Simulation summary

Calculations on RuAl (110) surface, bare before adsorption, with 8.0 × 10¹⁴ N atoms/cm² adsorbed (1.00 nm² surface cell) with RPBE//r2SCAN+rVV10 (remark: r2SCAN+rVV10 missed its lab check on level shifts; r2SCAN+rVV10's magnetism here may be an artefact; this coverage is unstable against its neighbours, or a lower structure was missed) yield an electronic work function of 5.31 eV and a ΔWF vs. unmodified surface of 0.72 eV.
Calculations on the Y adatom on Al/Y-terminated D019 Al3Y(10-10) (unreconstructed surface, lowest-energy termination) with RPBE (remark: the same calculation in r2SCAN missed its lab check on pure metals' adatoms) yield a migration energy barrier in the [001] direction of 1.82 eV and a Q_∥ (E_f + E_m) for diffusion parallel to [001], stoichiometric crystal at 300 °C of 3.28 eV.
With DFT-LDA, we obtain for tetragonal (P42/nmc) ZrO2 with Ce on 6.25% of the cation sites (clamped to the polar phase's (111) plane at -1% biaxial strain, in its own lowest orientation, one quasi-random Zr30Ce2O64 cell) (remark: not checked against measurements) a shortest axis of the pseudocubic unit cell of 5.040 Å, an intermediate pseudocubic lattice parameter of 5.046 Å and a long-axis lattice parameter of the pseudocubic cell of 5.131 Å.
Calculations on gaseous FeI2(CO)3⁺ (doublet, rearranged, cation of: tricarbonyldiiodoiron) with B2GP-PLYP-D3(BJ)//ωB97X-D3(BJ) (remark: the quartet is spin-contaminated, so the true gap may differ much; a ground state's spin is unsure; lacks the spin-orbit correction) yield a quartet–doublet electronic energy gap (E_Q − E_D) of 0.08 eV.
Calculations on a surface Mo atom (bonded to O and 10 Mo, and to S of the adsorbate; 1.1 Å below the adsorbate-free surface's top heavy atom) beside reacted MeSH (split into CH3S (on Mo) and H (on Mo)) on p(2×1)-O/Mo(110) (0.5 ML, threefold hollow) (surface coverage 0.89 nm⁻²) with r2SCAN ΔSCF on r2SCAN+rVV10 geometries (remark: its lab check passed, but had no case like this; other products may be lower) yield an E_B(Mo 3d5/2) (E_F = 0, calibrated to one experimental line) of 228.11 eV, a Mo 3d5/2 binding energy shift relative to the substrate peak of 0.22 eV, an initial-state contribution to the substrate-referenced molybdenum 3d5/2 binding-energy shift of 0.31 eV and a ΔBE_final(Mo 3d5/2) vs. substrate peak of -0.09 eV.
Calculations on the gas-phase dissociative ionization e⁻ + TeHMe → TeH + CH3⁺ + 2 e⁻ with ωB97M-V//ωB97X-D3(BJ) (remark: not checked against measurements) yield a thermodynamic threshold energy at 0 K of 11.92 eV.
Calculations on a Ga atom (neighbours O at 1.84, 1.86, 1.87 and 1.89 Å; nearest metal Ga at 3.02 Å; 3.1 Å from the defect) at interstitial H (charge +1; as a hydroxyl; nearest metals In at 2.7 Å, Ga at 2.7 Å, In at 2.7 Å, Ga at 2.8 Å and In at 2.9 Å) in indium gallium oxide (amorphous, 1 In per 1 Ga) with LAK ΔSCF on r2SCAN geometries (remark: not checked against measurements; a learned potential made the glass; includes a lasting rearrangement of the glass; without the cell's charged background, about 0.2 eV higher per unit of positive charge) yield a Ga 2p chemical shift in binding energy, referenced to the average of all Ga sites in the defect-free film of 0.37 eV.
Calculations on Si substituting for W at the tetragonal WSi₂(110)/N-terminated TiN(111) coincidence interface (one antisite atom per 0.71 nm², 4:9 coincidence of surface cells, 0.2° rotation, TiN strained by 1.2% and 0.4%) with DFT (PBEsol) (remark: the same calculation in r2SCAN missed its lab check; an idealized interface, with no sites tried inside the TiN) yield a negative of the Rice–Wang embrittling potency for an antisite atom on the WSi₂ fracture surface of -2.27 eV.
With RPBE//r2SCAN+rVV10, we obtain for the removal of one surface atom as H2O(g) on initially uncovered monoclinic-phase HfO₂ (1̄11) facet following adsorption of 5.3 HCl per square nanometre (1.31 nm² surface cell) (remark: not checked against measurements; a rebuilt layer, which a real surface needn't reach; an upper bound) a removal energy at the easiest site found, with any ligands taken from the surface of 0.53 eV.
Calculations on an isolated pair of neutral Cd and In atoms (lowest electronic state found) with scalar-relativistic r2SCAN yield an energy of the next electron configuration found above the lowest at 1.4 Å separation of 0.64 eV, an energy of the next electron configuration found above the lowest at 1.5 Å separation of 0.24 eV, an energy of the next electron configuration found above the lowest at 1.6 Å separation of 0.08 eV, an energy of the next electron configuration found above the lowest at 1.8 Å separation of 0.57 eV, an energy of the next electron configuration found above the lowest at 2 Å separation of 0.97 eV and an energy of the next electron configuration found above the lowest at 2.4 Å separation of 0.92 eV.
Calculations on one F atom replacing one O atom in amorphous In-Zn oxide (In:Zn atomic ratio 1:5) (averaged across sites, E_F at the CBM, relative to half the F₂ and half the O₂ energies) with r2SCAN meta-GGA (remark: a learned potential made the glass; not checked against measurements) yield an energy required to form the defect in charge state +1 of -1.37 eV.
With HSE06-D3(BJ) on r2SCAN+rVV10 geometries, we obtain for an antiparallel bilayer of PtS2 on H-MoTe2 in AbA CbA stacking (site letters run upward, cations lowercase and anions uppercase, layers constrained to equal in-plane lattice constants) (remark: not checked against measurements) an electrostatic potential of the top vacuum region relative to the bottom one of -227.0 mV.